DFT results

r2SCAN with a full core hole predicts that the mean spectrum of 8 random O atoms in amorphous InGaZnO4 of low density (5.24 g/cm³) (defect-free, quenched sample 8, 1 eV broadening, energy scale calibrated to ZnO's measured peak) (remark: such values missed their lab check; a learned potential made the glass) has an onset energy of the oxygen K-edge NEXAFS spectrum at the 0.25 Mb level of 531.84 eV, an absorption-weighted mean photon energy ⟨E⟩ at the O K edge from 528 to 548 eV of 538.35 eV, an O K-edge XAS peak position (1st of 2 peaks) of 534.0 eV and an absorption peak position E$_{peak}$ at the O K edge (peak 2 of 2) of 537.6 eV.
r2SCAN with half a core hole predicts that an O atom (neighbours Zn at 2.00 Å (which has 4 O), In at 2.14 Å (5 O), In at 2.19 Å (5 O), In at 2.23 Å (7 O)) in amorphous In-Zn oxide (In:Zn = 5:1) (defect-free, quenched sample 3, 1 eV broadening, energy scale calibrated to ZnO's measured peak) (remark: such values missed their lab check; a learned potential made the glass) has an onset energy of the oxygen K-edge NEXAFS spectrum at the 0.25 Mb level of 531.68 eV, an absorption-weighted mean photon energy ⟨E⟩ at the O K edge from 528 to 548 eV of 538.51 eV, an O K-edge XAS peak position (1st of 4 peaks) of 533.6 eV, an absorption peak position E$_{peak}$ at the O K edge (peak 2 of 4) of 535.9 eV, an O K-edge absorption peak energy (3rd of 4 peaks) of 538.5 eV and a photon energy of the 4th of 4 absorption maxima at the oxygen K edge of 546.4 eV.
LAK with a full core hole on r2SCAN geometries predicts that a random O atom in a-In-Ga-O (cation ratio In:Ga = 1:1) (defect-free) (remark: such values missed their lab check; a learned potential made the glass) has a photon energy at which the O K-edge absorption cross-section rises to 0.25 Mb (mean of 64 sites, 1 eV broadening, calibrated on the experimental ZnO peak) of 532.06 eV, a lower end of the range of oxygen K-edge onsets across 64 sites (defined at 0.25 Mb, 1 eV spectral broadening, energy axis calibrated with the measured ZnO peak) of 530.95 eV, an upper end of the range of oxygen K-edge onsets across 64 sites (defined at 0.25 Mb, 1 eV spectral broadening, energy axis calibrated with the measured ZnO peak) of 533.08 eV, a 1σ width of the distribution of O K-edge absorption onset energies over 64 sites of 0.48 eV, a mean E$_{onset}$ at the O K edge (15 sites bonded to 2 In + 1 Ga, threshold 0.25 Mb, broadening 1 eV, calibrated to expt. ZnO peak) of 531.82 eV and a mean E$_{onset}$ at the O K edge (12 sites bonded to 2 In + 2 Ga, threshold 0.25 Mb, broadening 1 eV, calibrated to expt. ZnO peak) of 532.32 eV.
r2SCAN with half a core hole predicts that an O atom (neighbours Zn at 2.00 Å (which has 4 O), Zn at 2.00 Å (5 O), In at 2.08 Å (5 O), Ga at 2.15 Å (5 O)) in a-In–Ga–Zn–O with cation ratio In:Ga:Zn = 1:1:4 (pristine structure from quench run 6, 1 eV line broadening, absolute energy scale set by the measured peak of ZnO) (remark: such values missed their lab check; a learned potential made the glass) has an onset energy of the oxygen K-edge NEXAFS spectrum at the 0.25 Mb level of 531.54 eV, an absorption-weighted mean photon energy ⟨E⟩ at the O K edge from 528 to 548 eV of 538.83 eV, an O K-edge XAS peak position (1st of 3 peaks) of 535.1 eV, an absorption peak position E$_{peak}$ at the O K edge (peak 2 of 3) of 539.9 eV and an O K-edge absorption peak energy (3rd of 3 peaks) of 545.9 eV.
r2SCAN with half a core hole predicts that an O atom (neighbours In at 2.05 Å (which has 6 O), In at 2.08 Å (6 O), In at 2.15 Å (6 O), Zn at 2.49 Å (5 O)) in a-In–Ga–Zn–O with cation ratio In:Ga:Zn = 1:1:2 (pristine structure from quench run 5, 1 eV line broadening, absolute energy scale set by the measured peak of ZnO) (remark: such values missed their lab check; a learned potential made the glass) has an onset energy of the oxygen K-edge NEXAFS spectrum at the 0.25 Mb level of 531.43 eV, an absorption-weighted mean photon energy ⟨E⟩ at the O K edge from 528 to 548 eV of 538.37 eV, an O K-edge XAS peak position (1st of 3 peaks) of 533.5 eV, an absorption peak position E$_{peak}$ at the O K edge (peak 2 of 3) of 537.6 eV and an O K-edge absorption peak energy (3rd of 3 peaks) of 540.3 eV.
r2SCAN with half a core hole gives an O atom (neighbours Ga at 1.85 Å (which has 4 O), Zn at 1.98 Å (5 O), In at 2.07 Å (4 O)) in amorphous In-Ga-Zn oxide (In:Ga:Zn = 2:3:1) (defect-free, quenched sample 2, 1 eV broadening, energy scale calibrated to ZnO's measured peak) (remark: such values missed their lab check; a learned potential made the glass) an onset energy of the oxygen K-edge NEXAFS spectrum at the 0.25 Mb level of 532.07 eV, an absorption-weighted mean photon energy ⟨E⟩ at the O K edge from 528 to 548 eV of 538.64 eV, an O K-edge XAS peak position (1st of 3 peaks) of 535.6 eV, an absorption peak position E$_{peak}$ at the O K edge (peak 2 of 3) of 537.4 eV and an O K-edge absorption peak energy (3rd of 3 peaks) of 541.8 eV.
r2SCAN with a full core hole predicts that an O atom (neighbours Ga at 1.88 Å (which has 4 O), Zn at 2.07 Å (4 O), Zn at 2.10 Å (4 O), In at 2.17 Å (6 O)) in a-In–Ga–Zn–O with cation ratio In:Ga:Zn = 2:1:3 (pristine structure from quench run 2, 1 eV line broadening, absolute energy scale set by the measured peak of ZnO) (remark: such values missed their lab check; a learned potential made the glass) has an onset energy of the oxygen K-edge NEXAFS spectrum at the 0.25 Mb level of 532.37 eV, an absorption-weighted mean photon energy ⟨E⟩ at the O K edge from 528 to 548 eV of 538.47 eV, an O K-edge XAS peak position (1st of 4 peaks) of 534.3 eV, an absorption peak position E$_{peak}$ at the O K edge (peak 2 of 4) of 535.5 eV, an O K-edge absorption peak energy (3rd of 4 peaks) of 537.6 eV and a photon energy of the 4th of 4 absorption maxima at the oxygen K edge of 545.1 eV.
r2SCAN with a full core hole predicts that an O atom (neighbours Ga at 1.82 Å (which has 4 O), Zn at 1.97 Å (4 O), Zn at 2.04 Å (4 O), Zn at 2.07 Å (4 O)) in a-Ga-Zn-O (cation ratio Ga:Zn = 1:5) (pristine structure from quench run 5, 1 eV line broadening, absolute energy scale set by the measured peak of ZnO) (remark: such values missed their lab check; a learned potential made the glass) has an onset energy of the oxygen K-edge NEXAFS spectrum at the 0.25 Mb level of 532.66 eV, an absorption-weighted mean photon energy ⟨E⟩ at the O K edge from 528 to 548 eV of 538.59 eV and an O K-edge XAS peak position (only peak) of 537.7 eV.